Relaxed structures from a DFT study of one impact of a neutral 25 eV Ar atom on hydroxylated monoclinic HfO2(001), with 7.6 bridging OH per nm²; incident along the normal, aimed at a point 0.1 Å from the highest Hf atom, on a line that passes 1.83 Å from O at the top and 1.78 Å from O 0.3 Å below the top

They can include metastable forms, forms that only their symmetry keeps from distorting, and reference structures, such as a clean host or a free molecule. Many lattices were held, and may come from another functional. Learned potentials proposed many of the starting structures, and made any amorphous part.

A slab (32 H, 64 Hf and 144 O atoms), relaxed in r2SCAN with the first 64 atoms held:
240
Lattice="10.179 10.3684 0 -10.179 10.3684 0 0 0 25.5" pbc="T T F"
H -1.798 1.962 2.001
H -6.89 7.146 2
H -1.8 7.145 2
H 3.289 7.146 2
H -6.887 12.33 2
H -1.798 12.33 2.001
H 3.292 12.33 2
H -1.8 17.514 2
O -1.259 1.323 2.473
O -6.35 6.508 2.472
O -1.26 6.507 2.472
O 3.829 6.508 2.472
O -6.348 11.692 2.473
O -1.259 11.692 2.473
O 3.831 11.692 2.473
O -1.26 16.876 2.472
H -4.526 5.374 2.643
H 0.564 5.377 2.64
H -9.614 10.562 2.641
H -4.525 10.561 2.641
H 0.565 10.562 2.641
H 5.654 10.561 2.641
H -4.526 15.742 2.643
H 0.564 15.746 2.64
O -0.75 3.885 2.775
O -5.839 9.069 2.774
O -0.75 9.069 2.774
O 4.339 9.069 2.774
O -5.84 14.254 2.775
O -0.75 14.253 2.775
O 4.339 14.254 2.775
O -0.75 19.438 2.774
O -3.903 5.973 3.1
O 1.187 5.975 3.099
O -8.991 11.159 3.1
O -3.902 11.159 3.099
O 1.188 11.159 3.1
O 6.277 11.159 3.099
O -3.903 16.342 3.1
O 1.187 16.344 3.099
Hf -2.096 4.966 3.691
Hf 2.993 4.966 3.691
Hf -7.185 10.15 3.691
Hf -2.096 10.15 3.691
Hf 2.994 10.15 3.691
Hf 8.083 10.15 3.691
Hf -2.096 15.334 3.691
Hf 2.993 15.335 3.691
Hf -0.02 2.406 3.925
Hf -5.11 7.59 3.924
Hf -0.021 7.59 3.924
Hf 5.069 7.59 3.924
Hf -5.11 12.774 3.925
Hf -0.02 12.774 3.925
Hf 5.069 12.774 3.925
Hf -0.021 17.958 3.924
O -3.356 3.437 4.218
O 1.733 3.438 4.218
O -8.446 8.621 4.218
O -3.356 8.621 4.218
O 1.733 8.621 4.218
O 6.823 8.621 4.218
O -3.356 13.805 4.218
O 1.733 13.806 4.218
O -1.514 6.424 5.04
O 3.575 6.424 5.04
O -6.604 11.608 5.04
O -1.514 11.608 5.04
O 3.575 11.608 5.04
O 8.665 11.608 5.04
O -1.514 16.792 5.04
O 3.575 16.792 5.04
O -1.054 3.896 5.312
O -6.143 9.08 5.312
O -1.054 9.08 5.312
O 4.036 9.08 5.312
O -6.143 14.264 5.312
O -1.054 14.264 5.312
O 4.036 14.264 5.312
O -1.054 19.448 5.312
O 0.802 1.661 5.85
O -4.288 6.845 5.849
O 0.801 6.845 5.849
O 5.891 6.845 5.849
O -4.288 12.029 5.85
O 0.802 12.029 5.85
O 5.891 12.029 5.85
O 0.802 17.213 5.849
Hf -2.629 2.776 6.211
Hf 2.461 2.776 6.211
Hf -7.719 7.96 6.211
Hf -2.629 7.96 6.211
Hf 2.46 7.96 6.211
Hf 7.55 7.96 6.211
Hf -2.629 13.144 6.211
Hf 2.461 13.144 6.211
Hf -0.396 5.408 6.665
Hf 4.693 5.408 6.665
Hf -5.486 10.592 6.665
Hf -0.396 10.593 6.665
Hf 4.693 10.592 6.665
Hf 9.783 10.593 6.665
Hf -0.396 15.777 6.665
Hf 4.693 15.777 6.665
O -3.796 4.267 6.947
O 1.293 4.266 6.947
O -8.886 9.451 6.947
O -3.796 9.451 6.947
O 1.293 9.451 6.947
O 6.383 9.451 6.947
O -3.796 14.635 6.947
O 1.293 14.635 6.947
O -1.962 6.52 7.617
O 3.127 6.52 7.617
O -7.052 11.705 7.618
O -1.962 11.705 7.617
O 3.127 11.705 7.618
O 8.217 11.705 7.618
O -1.962 16.889 7.617
O 3.127 16.889 7.617
O -1.469 3.843 7.892
O 3.62 3.843 7.892
O -6.559 9.028 7.892
O -1.469 9.027 7.892
O 3.62 9.028 7.892
O 8.71 9.027 7.892
O -1.469 14.212 7.892
O 3.62 14.212 7.892
O 0.364 0.907 8.542
O -4.726 6.091 8.542
O 0.364 6.092 8.542
O 5.453 6.091 8.542
O -4.726 11.276 8.542
O 0.364 11.276 8.542
O 5.453 11.276 8.542
O 0.364 16.46 8.542
Hf -3.038 4.949 8.835
Hf 2.052 4.949 8.835
Hf -8.127 10.134 8.835
Hf -3.038 10.134 8.835
Hf 2.052 10.134 8.835
Hf 7.141 10.134 8.835
Hf -3.038 15.318 8.835
Hf 2.052 15.318 8.835
Hf -0.803 2.401 9.292
Hf -5.892 7.585 9.292
Hf -0.803 7.585 9.292
Hf 4.287 7.585 9.292
Hf -5.892 12.769 9.292
Hf -0.803 12.769 9.292
Hf 4.287 12.769 9.292
Hf -0.803 17.954 9.292
O 0.866 3.499 9.644
O -4.224 8.683 9.643
O 0.866 8.684 9.643
O 5.955 8.683 9.643
O -4.224 13.868 9.643
O 0.866 13.868 9.644
O 5.955 13.868 9.643
O 0.866 19.052 9.644
O -2.38 6.468 10.192
O 2.71 6.468 10.192
O -7.469 11.652 10.192
O -2.38 11.652 10.192
O 2.71 11.652 10.192
O 7.799 11.652 10.192
O -2.38 16.836 10.192
O 2.71 16.836 10.192
O -1.917 3.944 10.463
O 3.172 3.944 10.463
O -7.007 9.128 10.463
O -1.917 9.128 10.463
O 3.172 9.128 10.463
O 8.262 9.128 10.463
O -1.917 14.312 10.463
O 3.172 14.312 10.463
O -0.085 1.75 11.301
O -5.175 6.934 11.301
O -0.085 6.934 11.301
O 5.004 6.934 11.301
O -5.174 12.118 11.301
O -0.085 12.118 11.301
O 5.004 12.118 11.301
O -0.085 17.303 11.301
Hf 1.679 2.757 11.571
Hf -3.41 7.941 11.571
Hf 1.679 7.941 11.571
Hf 6.769 7.941 11.571
Hf -3.41 13.125 11.571
Hf 1.679 13.125 11.571
Hf 6.769 13.125 11.571
Hf 1.679 18.309 11.571
Hf -1.344 5.395 11.816
Hf 3.746 5.395 11.816
Hf -6.433 10.58 11.816
Hf -1.344 10.58 11.816
Hf 3.746 10.58 11.816
Hf 8.835 10.58 11.816
Hf -1.344 15.764 11.816
Hf 3.746 15.764 11.816
O 0.484 4.4 12.351
O -4.606 9.585 12.351
O 0.484 9.584 12.351
O 5.573 9.585 12.351
O -4.606 14.769 12.351
O 0.484 14.769 12.351
O 5.573 14.769 12.351
O 0.484 19.953 12.351
O -2.701 6.468 12.749
O 2.388 6.468 12.749
O -7.79 11.652 12.749
O -2.701 11.652 12.749
O 2.389 11.652 12.749
O 7.478 11.652 12.749
O -2.701 16.837 12.749
O 2.388 16.837 12.749
H -3.978 5.031 12.791
H 1.111 5.031 12.791
H -9.068 10.214 12.791
H -3.978 10.215 12.791
H 1.111 10.214 12.791
H 6.201 10.215 12.791
H -3.978 15.4 12.791
H 1.111 15.399 12.791
O -2.161 3.846 13.02
O 2.928 3.846 13.02
O -7.251 9.03 13.02
O -2.161 9.03 13.02
O 2.928 9.03 13.02
O 8.017 9.03 13.02
O -2.161 14.214 13.02
O 2.928 14.214 13.02
H -1.628 3.195 13.499
H -6.719 8.379 13.5
H -1.629 8.379 13.499
H 3.46 8.38 13.5
H -6.718 13.564 13.5
H -1.628 13.564 13.499
H 3.461 13.564 13.5
H -1.629 18.748 13.499

A slab after an impact (32 H, 64 Hf and 144 O atoms), relaxed in r2SCAN with the first 64 atoms held:
240
Lattice="10.179 10.3684 0 -10.179 10.3684 0 0 0 25.5" pbc="T T F"
H -1.798 1.962 2.001
H -6.89 7.146 2
H -1.8 7.145 2
H 3.289 7.146 2
H -6.887 12.33 2
H -1.798 12.33 2.001
H 3.292 12.33 2
H -1.8 17.514 2
O -1.259 1.323 2.473
O -6.35 6.508 2.472
O -1.26 6.507 2.472
O 3.829 6.508 2.472
O -6.348 11.692 2.473
O -1.259 11.692 2.473
O 3.831 11.692 2.473
O -1.26 16.876 2.472
H -4.526 5.374 2.643
H 0.564 5.377 2.64
H -9.614 10.562 2.641
H -4.525 10.561 2.641
H 0.565 10.562 2.641
H 5.654 10.561 2.641
H -4.526 15.742 2.643
H 0.564 15.746 2.64
O -0.75 3.885 2.775
O -5.839 9.069 2.774
O -0.75 9.069 2.774
O 4.339 9.069 2.774
O -5.84 14.254 2.775
O -0.75 14.253 2.775
O 4.339 14.254 2.775
O -0.75 19.438 2.774
O -3.903 5.973 3.1
O 1.187 5.975 3.099
O -8.991 11.159 3.1
O -3.902 11.159 3.099
O 1.188 11.159 3.1
O 6.277 11.159 3.099
O -3.903 16.342 3.1
O 1.187 16.344 3.099
Hf -2.096 4.966 3.691
Hf 2.993 4.966 3.691
Hf -7.185 10.15 3.691
Hf -2.096 10.15 3.691
Hf 2.994 10.15 3.691
Hf 8.083 10.15 3.691
Hf -2.096 15.334 3.691
Hf 2.993 15.335 3.691
Hf -0.02 2.406 3.925
Hf -5.11 7.59 3.924
Hf -0.021 7.59 3.924
Hf 5.069 7.59 3.924
Hf -5.11 12.774 3.925
Hf -0.02 12.774 3.925
Hf 5.069 12.774 3.925
Hf -0.021 17.958 3.924
O -3.356 3.437 4.218
O 1.733 3.438 4.218
O -8.446 8.621 4.218
O -3.356 8.621 4.218
O 1.733 8.621 4.218
O 6.823 8.621 4.218
O -3.356 13.805 4.218
O 1.733 13.806 4.218
O -1.515 6.423 5.041
O 3.574 6.424 5.04
O -6.605 11.608 5.041
O -1.513 11.607 5.04
O 3.574 11.608 5.041
O 8.663 11.608 5.04
O -1.515 16.792 5.04
O 3.574 16.792 5.04
O -1.055 3.896 5.316
O -6.144 9.079 5.312
O -1.055 9.079 5.314
O 4.034 9.08 5.315
O -6.145 14.264 5.314
O -1.054 14.263 5.313
O 4.036 14.263 5.314
O -1.056 19.449 5.314
O 0.802 1.66 5.847
O -4.287 6.842 5.846
O 0.803 6.841 5.846
O 5.892 6.842 5.846
O -4.287 12.027 5.846
O 5.891 12.027 5.848
O 0.801 17.213 5.848
O 0.803 12.026 5.851
Hf -2.632 2.778 6.214
Hf 2.458 2.78 6.214
Hf -7.722 7.964 6.211
Hf -2.631 7.961 6.213
Hf 2.458 7.961 6.214
Hf 7.546 7.964 6.212
Hf -2.632 13.147 6.211
Hf 2.459 13.147 6.213
Hf -0.398 5.412 6.669
Hf 4.69 5.412 6.668
Hf -5.488 10.596 6.666
Hf -0.399 10.592 6.668
Hf 4.689 10.596 6.669
Hf 9.779 10.597 6.667
Hf -0.4 15.78 6.666
Hf 4.692 15.78 6.667
O 1.289 14.635 6.95
O -3.802 4.263 6.957
O 1.285 4.262 6.96
O -8.894 9.45 6.952
O -3.805 9.447 6.952
O 1.282 9.44 6.962
O 6.372 9.446 6.957
O -3.807 14.628 6.957
O -1.964 6.524 7.621
O 3.125 6.526 7.621
O -7.053 11.712 7.618
O -1.965 11.71 7.616
O 3.121 11.709 7.622
O 8.213 11.711 7.62
O -1.966 16.896 7.618
O 3.125 16.894 7.617
O -1.473 3.851 7.901
O 3.615 3.852 7.898
O -6.567 9.038 7.892
O -1.475 9.032 7.895
O 3.613 9.035 7.9
O 8.701 9.038 7.896
O -1.476 14.221 7.894
O 3.617 14.218 7.896
O 0.363 0.922 8.541
O -4.724 6.107 8.541
O 0.368 6.108 8.541
O 5.453 6.105 8.541
O -4.724 11.29 8.538
O 5.451 11.288 8.542
O 0.356 16.464 8.543
O 0.351 11.272 8.553
Hf -3.042 4.956 8.842
Hf 2.048 4.956 8.845
Hf -8.133 10.144 8.837
Hf -3.043 10.14 8.837
Hf 2.046 10.137 8.845
Hf 7.135 10.141 8.842
Hf -3.045 15.324 8.841
Hf 2.046 15.324 8.836
Hf -0.805 2.409 9.301
Hf -5.902 7.594 9.292
Hf -0.804 7.593 9.302
Hf 4.282 7.591 9.301
Hf -5.894 12.777 9.297
Hf -0.808 12.78 9.293
Hf 4.283 12.776 9.299
Hf -0.81 17.96 9.294
O -4.232 8.691 9.646
O 0.863 13.872 9.644
O 0.858 19.06 9.644
O 0.861 3.511 9.66
O 0.859 8.693 9.668
O 5.947 8.695 9.657
O -4.228 13.877 9.659
O 5.951 13.876 9.654
O -2.384 6.479 10.201
O 2.708 6.472 10.202
O -7.47 11.662 10.197
O -2.383 11.662 10.194
O 2.705 11.658 10.2
O 7.797 11.661 10.199
O -2.386 16.843 10.197
O 2.698 16.842 10.191
O 3.172 3.949 10.476
O -1.922 3.958 10.481
O -7.019 9.141 10.461
O -1.93 9.143 10.462
O 3.168 9.132 10.478
O 8.255 9.137 10.47
O -1.923 14.322 10.468
O 3.164 14.321 10.471
O -0.081 1.749 11.305
O -0.099 6.943 11.313
O 5.009 6.931 11.304
O -5.209 6.962 11.301
O -5.164 12.112 11.303
O 5 12.124 11.306
O -0.106 12.152 11.309
O -0.098 17.317 11.302
Hf 1.677 2.768 11.583
Hf -3.424 7.936 11.564
Hf 1.667 7.956 11.593
Hf 6.767 7.95 11.58
Hf -3.407 13.128 11.58
Hf 1.672 13.141 11.579
Hf 6.76 13.139 11.585
Hf 1.67 18.318 11.569
Hf -1.365 5.408 11.842
Hf 3.743 5.402 11.828
Hf -6.435 10.583 11.82
Hf -1.333 10.584 11.811
Hf 3.742 10.586 11.827
Hf 8.83 10.587 11.825
Hf -1.349 15.772 11.823
Hf 3.735 15.772 11.823
O 0.506 9.628 12.345
O 0.474 4.409 12.36
O -4.611 9.589 12.364
O 5.571 9.592 12.359
O -4.606 14.768 12.358
O 0.481 14.786 12.355
O 5.56 14.779 12.35
O 0.48 19.96 12.356
O -2.793 6.425 12.744
H -3.964 10.245 12.736
O 2.371 16.843 12.749
H 1.102 5.036 12.801
H -3.986 5.068 12.755
O 2.386 6.48 12.757
H -9.069 10.22 12.792
H 6.199 10.222 12.798
H 1.139 10.274 12.757
O -2.693 11.646 12.756
O -7.786 11.662 12.753
O 2.381 11.666 12.753
O 7.472 11.661 12.753
H -3.98 15.396 12.801
H 1.11 15.426 12.781
O -2.703 16.845 12.755
O -2.111 8.97 12.945
O 2.922 3.861 13.048
O -7.257 9.033 13.016
O 8.012 9.043 13.043
O -2.162 14.222 13.042
O 2.92 14.23 13.043
O -2.168 3.852 13.054
O 2.927 9.048 13.053
H -1.622 3.194 13.508
H -6.746 8.387 13.524
H 3.474 8.396 13.515
H -6.724 13.575 13.522
H -1.616 13.576 13.511
H 3.464 13.578 13.51
H -1.628 18.759 13.513
H -1.981 8.606 13.829
